Calculated properties

tetragonal Co2Ga3 in P-4c2
functional: r2SCAN
formation energy from the elements: 0.0 eV/atom

rhombohedral PdPtS2 in R-3
functional: HSE06
formation energy from the elements: -0.5 eV/atom

orthorhombic gallium(II) oxide in Pbca
functional: r2SCAN
atomic volume: 14 Å³ per atom

triclinic CoMoN3Sr in P-1
functional: r2SCAN+rVV10
atomic volume: 15 Å³ per atom

orthorhombic At4CsRb2Tl (112) in Pmm2
functional: r2SCAN+rVV10
remark: perhaps lowered by a distortion
specific surface energy: 0.2 J/m2

orthorhombic Fe4O9PbTe in Pmc2_1
functional: r2SCAN+U
largest atomic magnetic moment: 3.88 Bohr magnetons
μ_0M_s: 0.00 T
min(E_non-FM) − EFM: -183.5 meV per magnetic atom

tetragonal Ag2O5Si in I4_1/a
functional: r2SCAN
formation energy from the elements: -1.0 eV/atom

orthorhombic Ba2Cu2Se3 in Pbam
functional: HSE06
calculated smallest direct gap: 1.73 eV
theoretical density: 5.78 g/cm³

monoclinic La2N2S2Si in P2_1
functional: r2SCAN+rVV10
atomic volume: 21 Å³ per atom

VWCu2 in P-3
functional: r2SCAN
theoretical density: 11.44 g/cm³
energy relative to competing phases: 37 meV/atom
crystal binding energy relative to isolated atoms: 5.11 eV/atom
N(EF): 0.60 per eV per atom

Ti2TaS5 in P3m1
functional: r2SCAN+rVV10
atomic volume: 18 Å³ per atom

tetragonal InNSc in P4/nmm
functional: r2SCAN
formation energy from the elements: -1.2 eV/atom